## Zn occupying Cu sites at the (211) twin boundary of θ-CuAl2, substituting for Cu 0.5 Å from the boundary plane, one solute atom per 0.74 nm²
r2SCAN results
remark: not checked against measurements
segregation energy from a substitutional site in bulk CuAl2 (negative if bound): 0.03 eV